First-principles data

transition-state theory with Eckart tunneling on PBE0-D3(BJ)//ωB97X-D3(BJ) run on gas-phase oxidative addition Ru(CH3)Cp(CO) + CH4 → RuH(CH3)2Cp(CO) (remark: the same calculation in ωB97M-V missed its lab check on rates; one step's saddle wasn't found in DFT; may be far slower at low pressure) finished: decadic logarithm of the reaction rate constant in cm³ per molecule per second at 100 °C in the high-pressure limit = -15.3, decadic logarithm of the reaction rate constant in cm³ per molecule per second at 200 °C in the high-pressure limit = -15.0, decadic logarithm of the reaction rate constant in cm³ per molecule per second at 300 °C in the high-pressure limit = -14.7, decadic logarithm of the reaction rate constant in cm³ per molecule per second at 400 °C in the high-pressure limit = -14.5
transition-state theory with Eckart tunneling on r2SCAN-D4//ωB97X-D3(BJ) run on gas-phase abstraction reaction of TiF4 with GeH3 to give TiF3 and GeH3F (remark: not checked against measurements) finished: decadic logarithm of the reaction rate constant in cm³ per molecule per second at 100 °C in the high-pressure limit = -18.1, decadic logarithm of the reaction rate constant in cm³ per molecule per second at 200 °C in the high-pressure limit = -16.9, decadic logarithm of the reaction rate constant in cm³ per molecule per second at 300 °C in the high-pressure limit = -16.1, decadic logarithm of the reaction rate constant in cm³ per molecule per second at 400 °C in the high-pressure limit = -15.6
transition-state theory with Eckart tunneling on ωB97M-V//ωB97X-D3(BJ) run on gas-phase protolysis Ru(CH3)Cp(CO)2 + N2H4 → Ru(NH2NH)(CH3)(CO)2 + CpH (remark: this method missed its lab check on rates) finished: decadic logarithm of the reaction rate constant in cm³ per molecule per second at 100 °C in the high-pressure limit = -30.6, decadic logarithm of the reaction rate constant in cm³ per molecule per second at 200 °C in the high-pressure limit = -27.3, decadic logarithm of the reaction rate constant in cm³ per molecule per second at 300 °C in the high-pressure limit = -25.1, decadic logarithm of the reaction rate constant in cm³ per molecule per second at 400 °C in the high-pressure limit = -23.6
transition-state theory with Eckart tunneling on PW6B95-D3(BJ)//ωB97X-D3(BJ) run on gas-phase protolysis TaH3Cp2 + CH3OH → TaH3(CH3O)Cp + CpH (remark: the same calculation in ωB97M-V missed its lab check on rates) finished: decadic logarithm of the reaction rate constant in cm³ per molecule per second at 100 °C in the high-pressure limit = -33.8, decadic logarithm of the reaction rate constant in cm³ per molecule per second at 200 °C in the high-pressure limit = -29.6, decadic logarithm of the reaction rate constant in cm³ per molecule per second at 300 °C in the high-pressure limit = -26.8, decadic logarithm of the reaction rate constant in cm³ per molecule per second at 400 °C in the high-pressure limit = -24.8